Relaxed structures from a DFT study of these cases:
- a 2-atom Ni cluster on β-Si3N4(10-10) with 4.5 NH2 and 4.5 NH per nm²
- a single Ni adatom on β-Si3N4(10-10) with 4.5 NH2 and 4.5 NH per nm²
- a 3-atom Ni cluster on β-Si3N4(10-10) with 4.5 NH2 and 4.5 NH per nm²
- a 4-atom Ni cluster on β-Si3N4(10-10) with 4.5 NH2 and 4.5 NH per nm²
- a 5-atom Ni cluster on β-Si3N4(10-10) with 4.5 NH2 and 4.5 NH per nm²
- a 6-atom Ni cluster on β-Si3N4(10-10) with 4.5 NH2 and 4.5 NH per nm²

They can include metastable forms and reference structures, such as a clean host or a free molecule. Learned potentials proposed many of the starting structures, and made any amorphous part.

A slab (H30N54Ni4Si36, net moment 4 μB), relaxed in r2SCAN+rVV10 with the first 48 atoms held:
124
Lattice="11.5584 0 0 -1.5723 11.451 0 0 0 27.6" pbc="T T F"
H 10.956 0.417 2
H 8.768 2.326 2
H 6.58 4.234 2
H 4.391 6.142 2
H 2.203 8.051 2
H 0.014 9.96 2
H 4.838 0.961 3.159
H 2.649 2.87 3.159
H 0.461 4.778 3.159
H 9.831 6.686 3.159
H 7.642 8.595 3.159
H 5.454 10.504 3.159
Si 10.872 0.317 3.477
Si 8.683 2.225 3.477
Si 6.495 4.134 3.477
Si 4.306 6.042 3.477
Si 2.118 7.951 3.477
Si -0.071 9.859 3.477
N 5.232 0.477 3.956
N 9.247 0.663 3.975
N 3.044 2.386 3.956
N 7.058 2.571 3.975
N 0.855 4.294 3.956
N 4.87 4.48 3.975
N 10.225 6.203 3.956
N 2.681 6.388 3.975
N 8.037 8.111 3.956
N 0.493 8.297 3.975
N 5.848 10.02 3.956
N 9.863 10.205 3.975
N 0.355 1.511 4.179
N 9.725 3.42 4.179
N 7.536 5.328 4.179
N 5.348 7.237 4.179
N 3.159 9.145 4.179
N 0.971 11.054 4.179
Si 1.998 1.186 4.629
Si -0.19 3.095 4.629
Si 9.18 5.004 4.629
Si 6.991 6.912 4.629
Si 4.803 8.82 4.629
Si 2.614 10.729 4.629
Si 6.138 1.516 4.997
Si 3.95 3.425 4.997
Si 1.761 5.333 4.997
Si -0.427 7.242 4.997
Si 8.943 9.15 4.997
Si 6.754 11.059 4.997
N 7.256 0.595 5.929
N 5.062 2.499 5.947
N 10.054 8.229 5.948
N 7.872 10.142 5.931
N 2.881 4.417 5.956
N 0.691 6.325 5.955
N 2.09 1.277 6.357
N -0.096 3.176 6.358
N 9.287 5.084 6.358
N 7.11 7.004 6.358
N 4.941 8.949 6.366
N 2.718 10.834 6.356
Si 3.213 0.362 7.308
Si 1.026 2.263 7.317
Si 10.404 4.165 7.319
Si 8.225 6.074 7.312
Si 6.035 7.989 7.303
Si 3.835 9.903 7.3
Si 7.384 0.748 7.639
Si 8.018 10.282 7.643
Si 5.19 2.638 7.673
Si 3.007 4.547 7.69
Si 0.814 6.458 7.688
Si 10.183 8.368 7.674
N 9.011 0.393 8.092
N 6.835 2.301 8.119
N 9.632 9.952 8.131
N 4.648 4.201 8.173
N 2.452 6.124 8.187
N 0.248 8.035 8.166
N 4.171 1.401 8.288
N 1.964 3.326 8.283
N -0.243 5.25 8.285
N 5.128 6.947 8.333
N 9.11 7.176 8.292
N 2.921 8.87 8.331
N 6.963 9.066 8.313
N 4.765 10.977 8.311
N 0.131 1.252 8.41
N 9.516 3.149 8.419
N 7.333 5.051 8.387
N 0.748 10.793 8.38
Si 3.522 7.335 8.846
Si 10.041 1.555 8.872
Si 7.863 3.476 8.868
Si 5.694 5.402 8.868
Si 1.309 9.218 8.861
Si -0.878 11.12 8.874
H 7.477 8.518 9.002
H 4.146 11.406 8.998
H 9.273 6.88 9.245
H 3.904 1.47 9.262
H 1.852 3.246 9.283
H -0.209 5.05 9.274
Ni 5.913 10.09 9.803
N 9.813 1.212 10.522
N 7.536 3.304 10.545
N 5.487 5.384 10.574
N 3.492 7.297 10.604
N 1.309 8.988 10.564
N -0.936 10.815 10.565
H 9.068 0.583 10.821
H 7.463 2.352 10.887
H 3.842 6.398 10.947
H 2.551 7.509 10.946
H 5.849 4.533 10.993
H 5.905 6.187 11.044
H 0.407 9.188 10.983
H 9.701 10.947 10.966
H 2.031 9.518 11.054
H -0.261 11.32 11.127
H 8.069 3.858 11.202
Ni 4.733 8.714 11.17
H 10.16 1.784 11.276
Ni 6.754 9.424 11.817
Ni 5.013 10.877 11.761

A slab (H30N54Ni4Si36, net moment 2 μB), relaxed in r2SCAN+rVV10 with the first 48 atoms held:
124
Lattice="11.5584 0 0 -1.5723 11.451 0 0 0 27.6" pbc="T T F"
H 10.956 0.417 2
H 8.768 2.326 2
H 6.58 4.234 2
H 4.391 6.142 2
H 2.203 8.051 2
H 0.014 9.96 2
H 4.838 0.961 3.159
H 2.649 2.87 3.159
H 0.461 4.778 3.159
H 9.831 6.686 3.159
H 7.642 8.595 3.159
H 5.454 10.504 3.159
Si 10.872 0.317 3.477
Si 8.683 2.225 3.477
Si 6.495 4.134 3.477
Si 4.306 6.042 3.477
Si 2.118 7.951 3.477
Si -0.071 9.859 3.477
N 5.232 0.477 3.956
N 9.247 0.663 3.975
N 3.044 2.386 3.956
N 7.058 2.571 3.975
N 0.855 4.294 3.956
N 4.87 4.48 3.975
N 10.225 6.203 3.956
N 2.681 6.388 3.975
N 8.037 8.111 3.956
N 0.493 8.297 3.975
N 5.848 10.02 3.956
N 9.863 10.205 3.975
N 0.355 1.511 4.179
N 9.725 3.42 4.179
N 7.536 5.328 4.179
N 5.348 7.237 4.179
N 3.159 9.145 4.179
N 0.971 11.054 4.179
Si 1.998 1.186 4.629
Si -0.19 3.095 4.629
Si 9.18 5.004 4.629
Si 6.991 6.912 4.629
Si 4.803 8.82 4.629
Si 2.614 10.729 4.629
Si 6.138 1.516 4.997
Si 3.95 3.425 4.997
Si 1.761 5.333 4.997
Si -0.427 7.242 4.997
Si 8.943 9.15 4.997
Si 6.754 11.059 4.997
N 7.25 0.589 5.934
N 5.071 2.505 5.923
N 2.871 4.41 5.935
N 0.677 6.317 5.946
N 7.873 10.143 5.944
N 10.062 8.239 5.951
N 2.143 1.323 6.374
N -0.088 3.189 6.364
N 9.267 5.073 6.362
N 7.098 6.992 6.357
N 4.921 8.901 6.362
N 2.746 10.843 6.368
Si 3.254 0.392 7.327
Si 1.052 2.291 7.321
Si 10.399 4.174 7.316
Si 8.191 6.059 7.327
Si 6.03 7.963 7.325
Si 3.857 9.897 7.308
Si 7.391 0.722 7.646
Si 5.254 2.683 7.628
Si 3.032 4.587 7.652
Si 0.803 6.466 7.666
Si 10.178 8.368 7.678
Si 7.998 10.259 7.667
N 4.681 4.252 8.041
N 9.016 0.386 8.129
N 6.875 2.303 8.083
N 2.441 6.151 8.108
N 0.254 8.039 8.165
N 9.63 9.949 8.173
N 4.219 1.447 8.342
N 2 3.347 8.317
N -0.219 5.237 8.286
N 9.127 7.159 8.278
N 6.94 9.066 8.3
N 4.759 10.982 8.31
N 0.14 1.257 8.38
N 9.524 3.159 8.433
N 7.324 5.06 8.425
N 5.147 6.968 8.42
N 2.96 8.872 8.378
N 0.773 10.792 8.364
Si 10.055 1.566 8.839
Si 7.855 3.5 8.835
Si 3.526 7.284 8.819
Si 1.333 9.214 8.846
Si -0.854 11.135 8.85
H 4.796 0.846 8.93
H 5.162 10.5 9.104
H 1.515 3.64 9.158
Si 5.693 5.434 9.189
H 7.227 8.65 9.177
H -0.391 5.223 9.281
H 9.216 6.921 9.255
Ni 3.882 3.075 9.697
N 9.804 1.317 10.529
N 7.592 3.284 10.576
N 3.387 7.06 10.57
N 1.296 8.98 10.564
N -0.861 10.908 10.566
Ni 3.786 5.175 10.709
H 9.393 0.455 10.848
H 7.777 2.323 10.847
N 6.516 5.97 10.778
H 7.514 6.162 10.8
Ni 5.753 3.976 10.862
H 2.469 7.368 10.906
H 0.382 9.218 10.942
H 1.382 0.049 11.046
H 1.967 9.57 11.048
H 9.799 11.034 11.007
H 8.22 3.849 11.143
H 4.077 7.609 11.077
H 10.399 1.732 11.23
H 6.037 6.522 11.476
Ni 3.795 3.227 11.934

A slab (H30N54Ni4Si36, net moment 4 μB), relaxed in PBEsol with the first 48 atoms held:
124
Lattice="11.5584 0 0 -1.5723 11.451 0 0 0 27.6" pbc="T T F"
H 10.956 0.417 2
H 8.768 2.326 2
H 6.58 4.234 2
H 4.391 6.142 2
H 2.203 8.051 2
H 0.014 9.96 2
H 4.838 0.961 3.159
H 2.649 2.87 3.159
H 0.461 4.778 3.159
H 9.831 6.686 3.159
H 7.642 8.595 3.159
H 5.454 10.504 3.159
Si 10.872 0.317 3.477
Si 8.683 2.225 3.477
Si 6.495 4.134 3.477
Si 4.306 6.042 3.477
Si 2.118 7.951 3.477
Si -0.071 9.859 3.477
N 5.232 0.477 3.956
N 9.247 0.663 3.975
N 3.044 2.386 3.956
N 7.058 2.571 3.975
N 0.855 4.294 3.956
N 4.87 4.48 3.975
N 10.225 6.203 3.956
N 2.681 6.388 3.975
N 8.037 8.111 3.956
N 0.493 8.297 3.975
N 5.848 10.02 3.956
N 9.863 10.205 3.975
N 0.355 1.511 4.179
N 9.725 3.42 4.179
N 7.536 5.328 4.179
N 5.348 7.237 4.179
N 3.159 9.145 4.179
N 0.971 11.054 4.179
Si 1.998 1.186 4.629
Si -0.19 3.095 4.629
Si 9.18 5.004 4.629
Si 6.991 6.912 4.629
Si 4.803 8.82 4.629
Si 2.614 10.729 4.629
Si 6.138 1.516 4.997
Si 3.95 3.425 4.997
Si 1.761 5.333 4.997
Si -0.427 7.242 4.997
Si 8.943 9.15 4.997
Si 6.754 11.059 4.997
N 7.255 0.599 5.953
N 5.069 2.509 5.954
N 2.879 4.421 5.952
N 0.695 6.338 5.959
N 10.066 8.24 5.959
N 7.871 10.138 5.952
N 2.111 1.284 6.359
N -0.065 3.193 6.365
N 9.301 5.097 6.368
N 7.116 7.016 6.364
N 4.921 8.912 6.357
N 2.724 10.818 6.354
Si 3.252 0.381 7.309
Si 1.064 2.287 7.324
Si 10.445 4.203 7.324
Si 8.251 6.117 7.322
Si 6.056 8.016 7.323
Si 3.871 9.923 7.31
Si 7.384 0.727 7.684
Si 5.193 2.639 7.684
Si 3.014 4.555 7.682
Si 0.833 6.477 7.694
Si 10.207 8.39 7.692
Si 8.008 10.287 7.679
N 9.032 0.42 8.137
N 4.659 4.226 8.145
N 6.847 2.324 8.167
N 2.477 6.135 8.167
N 0.291 8.062 8.193
N 9.65 9.973 8.16
N 4.143 1.448 8.306
N 1.964 3.357 8.335
N -0.202 5.259 8.331
N 9.181 7.165 8.305
N 6.972 9.08 8.3
N 4.766 10.986 8.299
N 0.167 1.272 8.424
N 9.548 3.165 8.414
N 7.342 5.091 8.415
N 5.165 6.993 8.424
N 2.972 8.887 8.378
N 0.771 10.811 8.379
Si 7.912 3.518 8.826
Si 10.084 1.571 8.871
Si 5.687 5.409 8.872
Si 3.516 7.328 8.878
Si 1.36 9.265 8.853
Si -0.851 11.139 8.878
H 0.19 4.781 9.145
H 2.334 2.893 9.169
H 4.254 1.191 9.309
H 9.339 6.858 9.263
H 6.787 9.063 9.301
H 4.593 10.972 9.324
N 9.914 1.277 10.566
N 7.766 3.349 10.606
N 5.443 5.191 10.569
N 3.273 7.264 10.599
N 1.357 9.258 10.631
N -0.872 10.886 10.599
H 9.02 0.927 10.934
Ni 6.516 1.881 10.876
H 5.165 4.275 10.942
H 8.667 3.122 11.042
H 7.355 4.195 11.022
H 3.568 6.363 10.988
H 1.711 8.338 10.967
H 0.399 9.496 10.966
H 9.756 11.076 10.987
H 1.384 0.028 11.09
H 3.775 8.015 11.095
Ni 2.57 10.627 11.217
H 10.487 1.734 11.273
H 5.783 5.835 11.28
Ni 4.524 1.312 11.653
Ni 4.639 11.284 11.655

A slab (H30N54Ni4Si36, net moment 4 μB), relaxed in rev-vdW-DF2 with the first 48 atoms held:
124
Lattice="11.5584 0 0 -1.5723 11.451 0 0 0 27.6" pbc="T T F"
H 10.956 0.417 2
H 8.768 2.326 2
H 6.58 4.234 2
H 4.391 6.142 2
H 2.203 8.051 2
H 0.014 9.96 2
H 4.838 0.961 3.159
H 2.649 2.87 3.159
H 0.461 4.778 3.159
H 9.831 6.686 3.159
H 7.642 8.595 3.159
H 5.454 10.504 3.159
Si 10.872 0.317 3.477
Si 8.683 2.225 3.477
Si 6.495 4.134 3.477
Si 4.306 6.042 3.477
Si 2.118 7.951 3.477
Si -0.071 9.859 3.477
N 5.232 0.477 3.956
N 9.247 0.663 3.975
N 3.044 2.386 3.956
N 7.058 2.571 3.975
N 0.855 4.294 3.956
N 4.87 4.48 3.975
N 10.225 6.203 3.956
N 2.681 6.388 3.975
N 8.037 8.111 3.956
N 0.493 8.297 3.975
N 5.848 10.02 3.956
N 9.863 10.205 3.975
N 0.355 1.511 4.179
N 9.725 3.42 4.179
N 7.536 5.328 4.179
N 5.348 7.237 4.179
N 3.159 9.145 4.179
N 0.971 11.054 4.179
Si 1.998 1.186 4.629
Si -0.19 3.095 4.629
Si 9.18 5.004 4.629
Si 6.991 6.912 4.629
Si 4.803 8.82 4.629
Si 2.614 10.729 4.629
Si 6.138 1.516 4.997
Si 3.95 3.425 4.997
Si 1.761 5.333 4.997
Si -0.427 7.242 4.997
Si 8.943 9.15 4.997
Si 6.754 11.059 4.997
N 7.255 0.598 5.955
N 5.068 2.507 5.956
N 2.877 4.417 5.957
N 0.692 6.333 5.963
N 10.064 8.236 5.963
N 7.871 10.137 5.955
N 2.106 1.28 6.364
N -0.07 3.192 6.369
N 9.298 5.1 6.372
N 7.11 7.017 6.368
N 4.913 8.911 6.363
N 2.719 10.816 6.361
Si 3.251 0.384 7.321
Si 1.062 2.288 7.333
Si 10.442 4.203 7.331
Si 8.248 6.119 7.33
Si 6.054 8.019 7.333
Si 3.868 9.926 7.321
Si 7.389 0.739 7.687
Si 5.202 2.648 7.687
Si 3.021 4.562 7.688
Si 0.84 6.483 7.699
Si 10.211 8.396 7.697
Si 8.011 10.293 7.686
N 9.038 0.429 8.144
N 6.859 2.338 8.165
N 4.669 4.237 8.15
N 2.486 6.146 8.169
N 0.299 8.072 8.194
N 9.656 9.982 8.162
N 4.158 1.45 8.308
N 1.973 3.359 8.33
N -0.203 5.27 8.324
N 9.174 7.179 8.307
N 6.97 9.088 8.311
N 4.774 10.992 8.305
N 0.172 1.282 8.449
N 9.553 3.177 8.44
N 7.348 5.103 8.44
N 5.17 7.004 8.447
N 2.98 8.901 8.415
N 0.778 10.823 8.416
Si 10.086 1.58 8.891
Si 7.914 3.527 8.852
Si 5.691 5.418 8.892
Si 3.52 7.333 8.9
Si 1.36 9.269 8.878
Si -0.852 11.145 8.899
H 2.24 2.972 9.236
H 0.041 4.898 9.241
H 4.226 1.23 9.316
H 9.199 6.98 9.305
H 6.731 9.121 9.302
H 4.611 10.97 9.325
N 9.906 1.284 10.585
N 7.773 3.363 10.64
N 5.44 5.194 10.588
N 3.262 7.235 10.619
N -0.909 10.869 10.618
N 1.334 9.235 10.661
H 9.029 0.912 10.963
Ni 6.508 1.897 11.027
H 5.152 4.286 10.967
H 3.517 6.321 11
H 1.672 8.316 10.996
H 0.377 9.448 10.991
H 9.71 11.003 10.996
H 1.311 0.014 11.148
H 8.674 3.14 11.071
H 7.388 4.216 11.058
H 3.766 7.955 11.15
H 10.494 1.713 11.296
H 5.773 5.837 11.301
Ni 2.539 10.608 11.333
Ni 4.486 1.318 11.777
Ni 4.631 11.269 11.78

A slab (H30N54Ni4Si36, net moment 2 μB), relaxed in PBEsol with the first 48 atoms held:
124
Lattice="11.5584 0 0 -1.5723 11.451 0 0 0 27.6" pbc="T T F"
H 10.956 0.417 2
H 8.768 2.326 2
H 6.58 4.234 2
H 4.391 6.142 2
H 2.203 8.051 2
H 0.014 9.96 2
H 4.838 0.961 3.159
H 2.649 2.87 3.159
H 0.461 4.778 3.159
H 9.831 6.686 3.159
H 7.642 8.595 3.159
H 5.454 10.504 3.159
Si 10.872 0.317 3.477
Si 8.683 2.225 3.477
Si 6.495 4.134 3.477
Si 4.306 6.042 3.477
Si 2.118 7.951 3.477
Si -0.071 9.859 3.477
N 5.232 0.477 3.956
N 9.247 0.663 3.975
N 3.044 2.386 3.956
N 7.058 2.571 3.975
N 0.855 4.294 3.956
N 4.87 4.48 3.975
N 10.225 6.203 3.956
N 2.681 6.388 3.975
N 8.037 8.111 3.956
N 0.493 8.297 3.975
N 5.848 10.02 3.956
N 9.863 10.205 3.975
N 0.355 1.511 4.179
N 9.725 3.42 4.179
N 7.536 5.328 4.179
N 5.348 7.237 4.179
N 3.159 9.145 4.179
N 0.971 11.054 4.179
Si 1.998 1.186 4.629
Si -0.19 3.095 4.629
Si 9.18 5.004 4.629
Si 6.991 6.912 4.629
Si 4.803 8.82 4.629
Si 2.614 10.729 4.629
Si 6.138 1.516 4.997
Si 3.95 3.425 4.997
Si 1.761 5.333 4.997
Si -0.427 7.242 4.997
Si 8.943 9.15 4.997
Si 6.754 11.059 4.997
N 7.251 0.594 5.931
N 7.871 10.137 5.933
N 5.065 2.502 5.955
N 2.884 4.419 5.964
N 0.693 6.33 5.961
N 10.058 8.233 5.953
N 2.094 1.278 6.364
N -0.094 3.175 6.366
N 9.294 5.087 6.367
N 7.119 7.015 6.367
N 4.948 8.955 6.372
N 2.727 10.838 6.363
Si 3.224 0.367 7.32
Si 1.038 2.274 7.331
Si 10.417 4.177 7.336
Si 8.233 6.084 7.325
Si 6.039 8 7.323
Si 3.845 9.905 7.317
Si 7.409 0.761 7.643
Si 8.027 10.308 7.647
Si 5.202 2.647 7.683
Si 3.019 4.566 7.701
Si 0.83 6.473 7.698
Si 10.192 8.384 7.681
N 9.057 0.445 8.02
N 6.852 2.315 8.131
N 9.645 9.973 8.137
N 4.659 4.208 8.195
N 2.466 6.141 8.2
N 0.253 8.049 8.18
N 4.195 1.395 8.315
N 1.977 3.339 8.301
N -0.242 5.273 8.31
N 5.136 6.944 8.345
N 9.101 7.202 8.326
N 2.92 8.877 8.347
N 4.783 10.989 8.337
N 7.351 5.06 8.415
N 6.986 9.075 8.35
N 0.762 10.809 8.414
N 0.158 1.277 8.461
N 9.543 3.174 8.473
Si 10.054 1.562 8.892
Si 7.88 3.485 8.899
Si 5.708 5.41 8.899
Si 3.542 7.355 8.894
H 7.604 8.461 8.914
Si 1.318 9.226 8.895
Si -0.867 11.131 8.906
H 5.693 0.02 8.97
H 9.398 6.803 9.218
H 3.865 1.514 9.272
H 1.876 3.238 9.31
H -0.124 4.999 9.284
Ni 5.839 9.995 9.65
N 9.762 1.125 10.518
N 7.533 3.293 10.585
N 5.51 5.398 10.614
N 1.326 8.987 10.601
N -0.937 10.805 10.603
H 8.995 0.453 10.73
N 3.459 7.233 10.653
H 7.458 2.309 10.87
H 5.963 4.569 11.025
H 3.848 6.322 10.968
H 2.497 7.419 10.988
H 0.436 9.271 11.031
H 9.673 10.965 10.964
H 5.873 6.256 11.061
H 2.122 9.444 11.078
H 8.143 3.779 11.245
Ni 4.637 8.638 11.185
H -0.285 11.354 11.168
H 10.059 1.657 11.331
Ni 5.025 10.826 11.603
Ni 6.698 9.396 11.661

A slab (H30N54Ni4Si36, net moment 3.8 μB), relaxed in rev-vdW-DF2 with the first 48 atoms held:
124
Lattice="11.5584 0 0 -1.5723 11.451 0 0 0 27.6" pbc="T T F"
H 10.956 0.417 2
H 8.768 2.326 2
H 6.58 4.234 2
H 4.391 6.142 2
H 2.203 8.051 2
H 0.014 9.96 2
H 4.838 0.961 3.159
H 2.649 2.87 3.159
H 0.461 4.778 3.159
H 9.831 6.686 3.159
H 7.642 8.595 3.159
H 5.454 10.504 3.159
Si 10.872 0.317 3.477
Si 8.683 2.225 3.477
Si 6.495 4.134 3.477
Si 4.306 6.042 3.477
Si 2.118 7.951 3.477
Si -0.071 9.859 3.477
N 5.232 0.477 3.956
N 9.247 0.663 3.975
N 3.044 2.386 3.956
N 7.058 2.571 3.975
N 0.855 4.294 3.956
N 4.87 4.48 3.975
N 10.225 6.203 3.956
N 2.681 6.388 3.975
N 8.037 8.111 3.956
N 0.493 8.297 3.975
N 5.848 10.02 3.956
N 9.863 10.205 3.975
N 0.355 1.511 4.179
N 9.725 3.42 4.179
N 7.536 5.328 4.179
N 5.348 7.237 4.179
N 3.159 9.145 4.179
N 0.971 11.054 4.179
Si 1.998 1.186 4.629
Si -0.19 3.095 4.629
Si 9.18 5.004 4.629
Si 6.991 6.912 4.629
Si 4.803 8.82 4.629
Si 2.614 10.729 4.629
Si 6.138 1.516 4.997
Si 3.95 3.425 4.997
Si 1.761 5.333 4.997
Si -0.427 7.242 4.997
Si 8.943 9.15 4.997
Si 6.754 11.059 4.997
N 7.256 0.595 5.939
N 7.872 10.142 5.941
N 5.063 2.5 5.958
N 2.882 4.418 5.966
N 0.693 6.327 5.965
N 10.055 8.231 5.959
N 2.089 1.275 6.367
N -0.096 3.176 6.368
N 9.285 5.083 6.368
N 7.11 7.004 6.37
N 4.944 8.952 6.377
N 2.719 10.833 6.367
Si 3.221 0.37 7.33
Si 1.034 2.272 7.338
Si 10.412 4.174 7.34
Si 8.232 6.081 7.334
Si 6.044 7.998 7.327
Si 3.843 9.912 7.323
Si 7.4 0.763 7.655
Si 5.202 2.652 7.69
Si 3.019 4.563 7.707
Si 0.827 6.473 7.705
Si 10.195 8.382 7.692
Si 8.031 10.3 7.66
N 9.036 0.421 8.094
N 6.852 2.321 8.136
N 4.664 4.22 8.191
N 2.469 6.143 8.207
N 0.264 8.054 8.184
N 9.65 9.972 8.151
N 4.184 1.41 8.317
N 1.976 3.338 8.308
N -0.234 5.264 8.311
N 9.116 7.19 8.321
N 6.974 9.081 8.349
N 4.778 10.989 8.344
N 7.352 5.069 8.442
N 5.146 6.965 8.384
N 2.936 8.889 8.382
N 0.766 10.813 8.434
N 0.15 1.274 8.464
N 9.535 3.172 8.474
Si 10.055 1.57 8.92
Si 7.876 3.487 8.921
Si 5.706 5.413 8.921
Si 3.535 7.349 8.9
Si 1.32 9.231 8.912
Si -0.866 11.135 8.927
H 7.508 8.517 9.024
H 4.144 11.433 9.023
H 3.912 1.479 9.297
H 1.864 3.253 9.317
H -0.211 5.068 9.31
H 9.281 6.889 9.282
Ni 5.886 10.062 9.835
N 9.81 1.196 10.57
N 7.525 3.285 10.601
N 5.478 5.371 10.635
N 1.295 8.976 10.622
N -0.942 10.807 10.624
N 3.478 7.284 10.669
H 9.043 0.569 10.854
H 7.421 2.317 10.92
H 5.842 4.502 11.041
H 3.826 6.37 11.006
H 2.52 7.496 10.996
H 0.375 9.181 11.024
H 9.676 10.934 11.009
H 5.905 6.173 11.121
H 2.009 9.519 11.13
H -0.284 11.333 11.202
H 10.148 1.768 11.339
H 8.078 3.811 11.279
Ni 4.699 8.707 11.257
Ni 5.008 10.898 11.797
Ni 6.757 9.417 11.862

A slab (H30N54Ni5Si36, net moment 4 μB), relaxed in r2SCAN+rVV10 with the first 48 atoms held:
125
Lattice="11.5584 0 0 -1.5723 11.451 0 0 0 27.6" pbc="T T F"
H 10.956 0.417 2
H 8.768 2.326 2
H 6.58 4.234 2
H 4.391 6.142 2
H 2.203 8.051 2
H 0.014 9.96 2
H 4.838 0.961 3.159
H 2.649 2.87 3.159
H 0.461 4.778 3.159
H 9.831 6.686 3.159
H 7.642 8.595 3.159
H 5.454 10.504 3.159
Si 10.872 0.317 3.477
Si 8.683 2.225 3.477
Si 6.495 4.134 3.477
Si 4.306 6.042 3.477
Si 2.118 7.951 3.477
Si -0.071 9.859 3.477
N 5.232 0.477 3.956
N 9.247 0.663 3.975
N 3.044 2.386 3.956
N 7.058 2.571 3.975
N 0.855 4.294 3.956
N 4.87 4.48 3.975
N 10.225 6.203 3.956
N 2.681 6.388 3.975
N 8.037 8.111 3.956
N 0.493 8.297 3.975
N 5.848 10.02 3.956
N 9.863 10.205 3.975
N 0.355 1.511 4.179
N 9.725 3.42 4.179
N 7.536 5.328 4.179
N 5.348 7.237 4.179
N 3.159 9.145 4.179
N 0.971 11.054 4.179
Si 1.998 1.186 4.629
Si -0.19 3.095 4.629
Si 9.18 5.004 4.629
Si 6.991 6.912 4.629
Si 4.803 8.82 4.629
Si 2.614 10.729 4.629
Si 6.138 1.516 4.997
Si 3.95 3.425 4.997
Si 1.761 5.333 4.997
Si -0.427 7.242 4.997
Si 8.943 9.15 4.997
Si 6.754 11.059 4.997
N 5.066 2.498 5.947
N 2.876 4.41 5.939
N 0.691 6.329 5.948
N 10.057 8.235 5.946
N 7.259 0.601 5.955
N 7.87 10.147 5.951
N 2.114 1.281 6.349
N -0.078 3.188 6.347
N 9.291 5.1 6.349
N 7.114 7.01 6.357
N 4.914 8.911 6.365
N 2.729 10.822 6.365
Si 3.243 0.382 7.309
Si 1.067 2.294 7.295
Si 10.43 4.198 7.294
Si 8.24 6.095 7.309
Si 6.051 7.999 7.312
Si 3.867 9.922 7.32
Si 7.394 0.751 7.683
Si 5.192 2.643 7.674
Si 3.007 4.548 7.663
Si 0.818 6.454 7.68
Si 10.18 8.361 7.669
Si 7.994 10.282 7.678
N 4.648 4.227 8.12
N 2.481 6.15 8.107
N 0.269 8.051 8.144
N 9.037 0.416 8.182
N 6.834 2.326 8.155
N 9.631 9.938 8.15
N 0.163 1.242 8.343
N 4.155 1.437 8.293
N 9.516 3.165 8.343
N 1.973 3.348 8.274
N -0.226 5.256 8.272
N 9.147 7.159 8.306
N 6.961 9.069 8.295
N 4.79 10.984 8.282
N 7.342 5.073 8.384
N 5.163 6.963 8.391
N 2.971 8.897 8.432
N 0.761 10.803 8.381
Si 10.109 1.624 8.815
Si 7.898 3.499 8.845
Si 5.708 5.373 8.842
Si 3.53 7.307 8.827
Si 1.324 9.232 8.826
Si -0.88 11.129 8.818
H 9.43 6.771 9.201
H 7.209 8.694 9.2
H 3.854 1.535 9.254
H 1.829 3.318 9.29
H -0.216 5.105 9.288
H 4.771 10.831 9.279
N 5.572 5.088 10.528
N -1.019 10.921 10.535
N 10.148 1.687 10.582
N 7.893 3.267 10.56
N 3.464 7.074 10.592
N 1.133 9.044 10.579
H 9.234 2.006 10.927
Ni -0.029 3.031 10.932
H 4.72 4.713 10.94
H 4.377 6.8 10.948
Ni 0.432 7.161 10.886
H 0.349 9.66 10.851
H 9.793 10.364 10.923
H 10.399 0.815 11.031
H 6.971 3.343 10.97
Ni 2.141 5.639 10.981
H 8.522 3.899 11.053
H 3.125 7.857 11.133
H 1.924 9.381 11.119
H 0.848 0.215 11.158
H 6.216 5.456 11.21
Ni 0.08 5.107 11.81
Ni 1.903 3.614 11.87
